W2NbC2Si (No. 38)
functional: optPBE-vdW
remark: doubtful: it includes the strain energy of another functional's geometry
ΔH_f: -0.1 eV/atom

Ir3InAl2 (No. 123)
functional: optB88-vdW
ΔH_f: -0.7 eV/atom

Na2MnSnI6 (R3)
functional: LDA
ΔH_f: -1.0 eV/atom

Y2ZnIn (No. 38)
functional: r²SCAN+SOC
ΔH_f: -0.5 eV/atom